| formula | space group | system | method | remark | result |
|---|---|---|---|---|---|
| Ge<sub>6</sub>PbSe<sub>8</sub> | R-3, no. 148 | - | r²SCAN | - | electronic density of states near the Fermi level (within about 0.4 eV) 0.359 states/eV per atom |
| PbSi<sub>5</sub>Ge<sub>6</sub> | P3m1, no. 156 | at 1 GPa | HSE06 | - | electronic density of states near the Fermi level (within about 0.4 eV) 0.112 states/eV per atom |
| FeAu9Cu2 | P4/mmm | on the lattice of FePt9Cu2 | SOGGA | - | electronic density of states near the Fermi level (within about 0.4 eV) 0.533 states/eV per atom; spin polarization around the Fermi energy -55.82 %; largest local magnetic moment (spin contribution) 2.903 Bohr magnetons |
| W5MoN6 | P3m1 | +2% biaxial strain in the (0001) plane | BEEF-vdW | - | electronic density of states near the Fermi level (within about 0.4 eV) 0.730 states/eV per atom; elastic strain energy 11.66 meV per atom; average in-plane stress (σ<sub>xx</sub> + σ<sub>yy</sub>)/2 (tensile > 0) 7.565 GPa |
| Nb<sub>7</sub>C<sub>2</sub>N<sub>5</sub> | Immm, no. 71 | Immm order with 48% unlike pairs | optPBE-vdW | - | electronic density of states near the Fermi level (within about 0.4 eV) 0.464 states/eV per atom |
| YFe4Cu3O12 | Im-3 | spins up-up-down-down | GGA-PBEsol | - | electronic density of states near the Fermi level (within about 0.4 eV) 0.641 states/eV per atom; ΔE vs. the FM-start solution 32.65 meV per Fe atom |
| thallium praseodymium cadmium selenide TlPrCdSe<sub>3</sub> | Cmcm, no. 63 | on the lattice of CsPrCdSe3 | GGA-PBEsol | - | electronic density of states near the Fermi level (within about 0.4 eV) 0.933 states/eV per atom; spin polarization around the Fermi energy 99.99 %; largest local magnetic moment (spin contribution) 2.041 Bohr magnetons |
| WTi5ZrN7 | R3m | - | r2SCAN-L | - | electronic density of states near the Fermi level (within about 0.4 eV) 0.436 states/eV per atom |
| Mo2 O8 Ti1 W1 | No. 8 | - | TM | - | electronic density of states near the Fermi level (within about 0.4 eV) 0.361 states/eV per atom |
| intermetallic MnFe<sub>3</sub>Ni<sub>12</sub> | P4/mmm, no. 123 | +0.5% uniaxial strain along [110] | HSE06 | - | electronic density of states near the Fermi level (within about 0.4 eV) 0.171 states/eV per atom; spin polarization around the Fermi energy 15.78 %; largest local magnetic moment (spin contribution) 3.879 Bohr magnetons |
| lead cadmium tin telluride Pb<sub>2</sub>CdSnTe<sub>4</sub> | P-1, no. 2 | - | r²SCAN | doubtful | electronic density of states near the Fermi level (within about 0.4 eV) 0.114 states/eV per atom |
| intermetallic MgScTi<sub>4</sub>Ni<sub>6</sub> | I4/mmm, no. 139 | -2.4% uniaxial strain along [110] | revTPSS | - | electronic density of states near the Fermi level (within about 0.4 eV) 1.023 states/eV per atom |
| chromium titanium hafnium nitride Cr<sub>2</sub>Ti<sub>3</sub>Hf<sub>2</sub>N<sub>7</sub> | R3m, no. 160 | - | LDA | - | electronic density of states near the Fermi level (within about 0.4 eV) 0.429 states/eV per atom; spin polarization around the Fermi energy 3.78 %; largest local magnetic moment (spin contribution) 2.213 Bohr magnetons |
| iron silicide Fe<sub>5</sub>Si<sub>7</sub> | I4mm, no. 107 | -2% biaxial strain in the (001) plane | GGA-PBEsol | - | electronic density of states near the Fermi level (within about 0.4 eV) 0.805 states/eV per atom; spin polarization around the Fermi energy -21.20 %; largest local magnetic moment (spin contribution) 0.481 Bohr magnetons; average in-plane stress (σ<sub>xx</sub> + σ<sub>yy</sub>)/2 (tensile > 0) -6.288 GPa |
| pentaniobium trisilicide | I4/mcm, no. 140 | -3.6% biaxial strain in the (110) plane | HSE06 | - | electronic density of states near the Fermi level (within about 0.4 eV) 0.321 states/eV per atom |
| intermetallic InAu<sub>2</sub>Bi | P-1, no. 2 | - | SOGGA | - | electronic density of states near the Fermi level (within about 0.4 eV) 0.347 states/eV per atom |